DFT results

ZnMoO4 [P2/c], As substituting for O (2-fold site), 1 in 16 by HSE06 -> substitution energy 5.0 eV
okayamalite (Ca2B2SiO7), S-on-O substitution (next to 2 B), 1 of 28 replaced by r2SCAN -> substitution energy 6.5 eV
W2Rh9Zn [P4/mmm], Li-on-Zn substitution, 1 of 4 replaced by SevenNet-l3i5 (machine-learned potential) -> substitution energy 0.2 eV
Zr5Ni4Al [P4/m], Nb-on-Zr substitution (4-fold site), 1 of 15 replaced by LDA (remark: doubtful: it includes the strain energy of another functional's geometry) -> substitution energy 0.7 eV
AgIn [P6/mmm], Pb-on-Ag substitution, 1 of 18 replaced by PBEsol -> substitution energy 1.2 eV
Tl2GeSe3 [P-1], vanadium-on-Ge substitution, 1 of 6 replaced by PET-OMat-S (machine-learned potential) -> substitution energy -0.9 eV
hexagonal molybdenum phosphide, Ru-on-Mo substitution, 1 of 27 replaced by HSE06 (remark: doubtful) -> substitution energy 0.8 eV
Ga4AlAsSb4 [R3m], In substituting for Al, 1 in 4 by SevenNet-l3i5 (machine-learned potential) -> substitution energy 0.3 eV
lithium indium tungstate (LiInW2O8) [C2/c], Cu-on-Li substitution, 1 of 4 replaced by HSE06 (remark: doubtful: it includes the strain energy of another functional's geometry) -> substitution energy 3.4 eV
Ti3Pt [Pm-3n], Y-on-Pt substitution, 1 of 8 replaced by SevenNet-0 (machine-learned potential) -> substitution energy 4.5 eV
Cr3Si-type V3Pt, Mo-on-vanadium substitution, 1 of 24 replaced by MACE-MPA-0 (machine-learned potential) -> substitution energy 0.3 eV
Ti3Ta2Al2C3 [R3m], Sn substituting for Al (next to 6 Al, 3 Ta and 3 Ti), 1 in 8 by PBEsol -> substitution energy 0.0 eV